Calculated properties

near-interface Ga vacancy, Al2SiO5 on (0001) GaN, d = 3.5 Å from interface 1 into GaN, (0001) Ga-face of GaN abutting Al2SiO5, NN: 4 N / HISS (remark: one site in one model; a metastable level in HSE06; includes a wider rearrangement of the stack; the same calculation in HSE06 missed its lab check) / transition level above valence band of GaN (+1/0) 2.52 eV
V_N near the Si3N4/GaN interface on the polar faces of GaN, in the GaN, 1.4 Å away from interface 1 with Si3N4, gallium face (0001) / TASK (remark: one site in one model; a metastable level in HSE06; the same calculation in HSE06 missed its lab check) / transition level above valence band of GaN (+3/+2) 0.04 eV
F-decorated V_N near the interface between Al2O3 and GaN(0001), in the GaN, 4.1 Å away from interface 1 with Al2O3, gallium face (0001) / HISS (remark: one site in one model; the same calculation in HSE06 missed its lab check) / transition level above valence band of GaN (+2/0) 3.08 eV
N on O's site near the interface of SiO2 on the polar faces of GaN, 1.3 Å into the amorphous SiO2 from interface 1, the Ga face, (0001), of GaN against SiO2, at a site bonded to 1 Ga + 1 Si / HISS (remark: one site in one model; a metastable level in HSE06; the same calculation in HSE06 missed its lab check) / transition level above valence band of GaN (+1/0) 1.46 eV